Calculated properties

When an O vacancy with added NH near the interface of amorphous HfO2 on amorphous In2O3 (6.5 Å into the amorphous In2O3 from interface 1) is calculated with HISS (remark: one site in one model; the passivant doesn't stay bonded at the defect; not checked against measurements), the NH binding energy (positive = bound) vs. the free radical, charge state +1 before and after is 3.75 eV. We ran DFT-HSE06 on a complex of one oxygen vacancy and added NH near the boundary between an amorphous SiO2 film and the underlying amorphous InGaZnO4 (atomistic model 2) (0.5 Å into the amorphous InGaZnO4 from interface 1) (remark: one site in one model; includes a wider rearrangement of the stack; a lower structure may be missing; the passivant doesn't stay bonded at the defect; not checked against measurements) and found that its NH binding energy (positive = bound) vs. the free radical, charge state +2 before and after is 1.53 eV and its NH binding energy referenced to the free radical (EF at the valence band edge EV of amorphous InGaZnO4, positive if favorable) is 2.48 eV. We ran HISS on a single oxygen vacancy with an added NH unit near the amorphous HfO2/amorphous InGaZn4O7 heterointerface (0.2 Å into the amorphous HfO2 from interface 1) (remark: one site in one model; includes a wider rearrangement of the stack; the passivant doesn't stay bonded at the defect; not checked against measurements) and found that its NH binding energy (positive = bound) vs. the free radical, charge state +1 before and after is 3.38 eV. We ran DFT-HSE06 on a single oxygen vacancy with an added NH unit near the amorphous Al2O3/amorphous InGaZn4O7 heterointerface (0.2 Å into the amorphous Al2O3 from interface 1) (remark: one site in one model; a nearby site is lower; a lower state of another sort isn't counted; a lower structure may be missing; the passivant doesn't stay bonded at the defect; not checked against measurements) and found that its NH binding energy (positive = bound) vs. the free radical, charge state +2 before and after is 1.96 eV and its NH binding energy referenced to the free radical (EF at the valence band edge EV of amorphous InGaZn4O7, positive if favorable) is 1.96 eV. We ran HISS on a single oxygen vacancy with an added NH unit near the amorphous Al2O3/amorphous InGaZnO4 heterointerface (0.6 Å into the amorphous Al2O3 from interface 1) (remark: one site in one model; a lower structure may be missing; the passivant doesn't stay bonded at the defect; not checked against measurements) and found that its NH binding energy (positive = bound) vs. the free radical, charge state +2 before and after is 0.47 eV, its NH binding energy referenced to the free radical (EF at the valence band edge EV of amorphous InGaZnO4, positive if favorable) is 0.47 eV, its BE vs. free NH radical (mid-gap EF in a-InGaZnO4, positive = bound) is 0.80 eV and its Eb(NH) (free-radical reference, EF = E_CBM of a-InGaZnO4, positive if bound) is 4.36 eV. We ran DFT-HSE06 on an O vacancy with added NH near the interface of amorphous Al2O3 on bixbyite In2O3(001) (0.1 Å into the amorphous Al2O3 from interface 1) (remark: one site in one model; includes a wider rearrangement of the stack; not checked against measurements) and found that its NH binding energy (positive = bound) vs. the free radical, charge state +1 before and after is 2.76 eV and its NH binding energy (positive = bound) vs. the free radical, charge state 0 before and after is 4.09 eV. We ran HISS on an O vacancy with added NH near the interface of amorphous HfO2 on amorphous In3GaZn2O8 (0.5 Å into the amorphous In3GaZn2O8 from interface 1) (remark: one site in one model; the passivant doesn't stay bonded at the defect; not checked against measurements) and found that its NH binding energy (positive = bound) vs. the free radical, charge state +1 before and after is 4.01 eV. We ran HISS on a single oxygen vacancy with an added NH unit near the amorphous HfO2/amorphous InGa3Zn2O8 heterointerface (0.2 Å into the amorphous HfO2 from interface 1) (remark: one site in one model; includes a wider rearrangement of the stack; a lower structure may be missing; not checked against measurements) and found that its Eb(NH) (free-radical reference, EF = E_CBM of a-InGa3Zn2O8, positive if bound) is 3.36 eV.